First-principles data

MgCd2SSe2 (Cmc21, No. 36), (1 0 0) slab, 6.3 Å film / DFT-HSE06 / theoretical E_gap: 3.13 eV
Al2InGaTeSe3 (Pm, No. 6) / HSE06+D3(BJ) / theoretical E_gap: 1.46 eV
Ti3CoPd2 (P4/mmm, No. 123), (1 0 1) slab, 10.8 Å film / SOGGA / theoretical E_gap: 0.00 eV
Lu2TiO5 (Cmcm, No. 63), (0 0 1) slab, 10.3 Å film / r2SCAN+D3(BJ)-ATM / theoretical E_gap: 3.46 eV
Si (P43212, No. 96) / DFT-r2SCAN / theoretical E_gap: 1.43 eV [experiment: Si (phase not stated): band gap 1.12 eV (298 K, indirect, bulk)]
Be4B (P4/nmm, No. 129) / rev-vdW-DF2 / theoretical E_gap: 0.00 eV
Cd2HgSSe2 (Cmc21, No. 36) / sX-LDA / theoretical E_gap: 0.94 eV
RhNbO4 (I41md, No. 109), (1 0 0) slab, 10.1 Å film / DFT-r2SCAN / theoretical E_gap: 0.00 eV
L21 ErAu2In, (1 1 0) slab, 4.9 Å film / DFT-r2SCAN / theoretical E_gap: 0.00 eV
CsRbIn2O2 (Cm, No. 8), (0 1 0) slab, 5.3 Å film / TASK (remark: doubtful: the cells may differ in a second way, such as a distortion that only some of them made, so their differences needn't come from the stated change) / theoretical E_gap: 1.69 eV
Hf6In2N (P-3m1, No. 164), (0001) slab, 10.2 Å film / HISS / theoretical E_gap: 0.00 eV
Y3AsS2 (P-3m1) / DFT (LDA) / theoretical E_gap: 0.00 eV